Calculated properties

Compound & Symmetry & System & Functional & Remark & Result \\
\hline
Ti10CuSb5 & C2 & neutral Sb vacancy (next to 10 Ti), 32-atom cell & mBEEF & - & electronic DOS in a window of about ±0.4 eV centered on the Fermi energy 0.941 states/eV per atom \\
AgCl3Mg & R-3, no. 148 & - & r2SCAN & doubtful & hole effective mass (harmonic mean over directions) 2.364 m₀ \\
ScIn2Ga4AlAs8 & Pm & - & PET-OMat-S (machine-learned potential) & - & bulk modulus B_0 55 GPa \\
Cd2MgSe5Zn2(11-20) surface & R3m, no. 160 & 6.2 Å thick & r²SCAN+D3(BJ)-ATM & - & IP 5.93 eV \\